DFT results

Task: estimate the ωB97M-V//r2SCAN+rVV10 result for the reaction Zr(CH3CN)* + CH3CN(g) → Zr(CH3CN)2* at a top Zr atom (originally bonded to 6 F) on beta-ZrF4 (100) (1.54 nm² cell) (remark: not checked against measurements).
Answer: reaction energy of the ligand's uptake -1.01 eV

Q: What does RPBE//r2SCAN+rVV10 give for the reaction Ga* + F* + Si(CH3)3(OCH3)(g) → Ga(OCH3)* + SiF(CH3)3(g) at a top Ga atom (originally bonded to 6 F) on GaF3(01-12) surface at a six-coordinate site (2.01 nm² cell) (remark: not checked against measurements; a state may be metastable)?
A: The reaction energy of the ligand's uptake is -0.54 eV.

Q: What does r2SCAN+rVV10 give for the reaction Hf(C2H5)3* + F* + C2H6(g) → Hf(C2H5)4* + HF(g) at a top Hf atom (originally bonded to 6 F; already out on the surface, 6.3 Å from its lattice site) on fluorinated (-111) facet of m-HfO2 carrying 18.3 F per square nanometre (in a rebuilt form of the surface, 1.31 nm² cell) (remark: not checked against measurements; includes a rearrangement of the surface; the surface has many rebuilt forms, and lower ones may exist; the surface is metastable, as it has a lower form)?
A: The reaction energy of the ligand's uptake is 3.25 eV.